We ran HISS on an Al substitutional on Si paired with F at an interstitial site (Al_Si–F_i) in 4H-SiC (Si(h) site, total magnetization 1 μ_B (q = -1) and 0 μ_B (q = -2)) (remark: one charge is never the lowest (negative U); the pair isn't bound at some charges; such values missed their lab check) and found that its spectral width of the emission at T = 0 K (e⁻ capture, initial q = -1) is 0.61 eV and its photoluminescence linewidth at 0 K for recombination of a valence-band hole with the defect in charge state -2 is 0.40 eV.

When a Sc substitutional on Al paired with H at an interstitial site (Sc_Al–H_i) in AlN (aluminum nitride) (total magnetic moment 0 μB for q = +1 and 1 μB for q = 0, metastable configuration at q = 0) is calculated with DD-r2SCAN (remark: one charge is never the lowest (negative U); such values missed their lab check), the photoluminescence linewidth at 0 K for recombination of a valence-band hole with the defect in charge state 0 is 0.65 eV.

We ran DFT-HSE06 on substitutional Au paired with substitutional Sn (Au_Si–Sn_Si) in Si (μ_tot(q = +1) = 2 μB, μ_tot(q = 0) = 1 μB) (remark: the spin is unsure; such values missed their lab check) and found that its spectral width of the emission at T = 0 K (e⁻ capture, initial q = +1) is 0.11 eV and its photoluminescence linewidth at 0 K for recombination of a valence-band hole with the defect in charge state 0 is 0.11 eV.

We ran HISS on the O vacancy (V_O) in cubic Sc2O3 (μ_tot(q = +2) = 0 μB, μ_tot(q = +1) = 1 μB) (remark: such values missed their lab check) and found that its spectral width of the emission at T = 0 K (e⁻ capture, initial q = +2) is 0.59 eV and its photoluminescence linewidth at 0 K for recombination of a valence-band hole with the defect in charge state +1 is 0.60 eV.

We ran DFT-r2SCAN on a N substitutional on O (N_O) in anatase TiO2 [I4_1/amd, no. 141] (total magnetic moment 1 μB for q = +2 and 0 μB for q = +1, metastable configuration at q = +1) (remark: one charge is never the lowest (negative U); it has rearranged away from the named sites; a lower electronic state was found; one vibration describes it poorly; the host also self-traps holes; such values missed their lab check) and found that its photoluminescence linewidth at 0 K for recombination of a valence-band hole with the defect in charge state +1 is 0.49 eV.

We ran DD-r2SCAN on a Sc substitutional on Hf paired with Cu at an interstitial site (Sc_Hf–Cu_i) in m-HfO2 (μ_tot(q = +2) = 0 μB, μ_tot(q = +1) = 1 μB) (remark: such values missed their lab check) and found that its spectral width of the emission at T = 0 K (e⁻ capture, initial q = +2) is 0.60 eV.

We ran DD-r2SCAN on a P substitutional on Si paired with the N vacancy (P_Si–V_N) in β-Si3N4 (N site in a shell of 3 Si, mean radius 1.74 Å, charge states -2 and -3 with net moments of 0 μB and 1 μB respectively) (remark: a lower electronic state was found; it has rearranged away from the named sites; such values missed their lab check) and found that its spectral width of the emission at T = 0 K (e⁻ capture, initial q = -2) is 0.52 eV and its photoluminescence linewidth at 0 K for recombination of a valence-band hole with the defect in charge state -3 is 0.42 eV.

When a Se substitutional on O (Se_O) in monoclinic Ga2O3 (O site in a shell of 3 Ga, mean radius 1.91 Å, charge states +3 and +2 with net moments of 1 μB and 0 μB respectively) is calculated with DFT-HSE06 (remark: one charge is never the lowest (negative U); such values missed their lab check), the spectral width of the emission at T = 0 K (e⁻ capture, initial q = +3) is 0.53 eV.

When an O substitutional on N paired with the N vacancy (O_N–V_N) in GaN (gallium nitride) (total magnetic moment 0 μB for q = +2 and 1 μB for q = +1, metastable configuration at q = +2) is calculated with DD-r2SCAN (remark: the pair isn't bound at some charges; such values missed their lab check), the photoluminescence linewidth at 0 K for recombination of a valence-band hole with the defect in charge state +1 is 0.41 eV.

We ran DFT-HSE06 on Fe on Ga's site in zinc-blende GaAs [F-43m] (net spin 5 μB at charge 0 and 4 μB at charge -1) (remark: such values missed their lab check) and found that its spectral width of the emission at T = 0 K (e⁻ capture, initial q = 0) is 0.10 eV and its photoluminescence linewidth at 0 K for recombination of a valence-band hole with the defect in charge state -1 is 0.10 eV.

When a Cl substitutional on O (Cl_O) in cubic Y2O3 [Ia-3, no. 206] (μ_tot(q = +1) = 0 μB, μ_tot(q = 0) = 1 μB) is calculated with DD-r2SCAN (remark: the host also self-traps holes; such values missed their lab check), the photoluminescence linewidth at 0 K for recombination of a valence-band hole with the defect in charge state 0 is 0.57 eV.

When C on Al's site next to a vacancy of O in α-Al2O3 [R-3c] (net spin 0 μB at charge +1 and 1 μB at charge 0, in a metastable form at charge +1) is calculated with DFT-HSE06 (remark: it has rearranged away from the named sites; one charge is never the lowest (negative U); such values missed their lab check), the spectral width of the emission at T = 0 K (e⁻ capture, initial q = +1) is 0.86 eV and the photoluminescence linewidth at 0 K for recombination of a valence-band hole with the defect in charge state 0 is 0.82 eV.

We ran DD-r2SCAN on the O vacancy paired with H at an interstitial site (V_O–H_i) in ordered Hf0.5Zr0.5O2 [Pc, no. 7] (O position, neighbour shell 1 Hf + 2 Zr averaging 2.11 Å, spin moment 0 μB at q = -1, 1 μB at q = -2, metastable at q = -1) (remark: a lower electronic state was found; the host also self-traps holes; such values missed their lab check) and found that its photoluminescence linewidth at 0 K for recombination of a valence-band hole with the defect in charge state -2 is 0.49 eV.

When a S substitutional on O paired with Li at an interstitial site (S_O–Li_i) in alpha-quartz SiO2 [P3_221, no. 154] (μ_tot(q = 0) = 1 μB, μ_tot(q = -1) = 0 μB) is calculated with DFT-r2SCAN (remark: one charge is never the lowest (negative U); such values missed their lab check), the photoluminescence linewidth at 0 K for recombination of a valence-band hole with the defect in charge state -1 is 0.57 eV.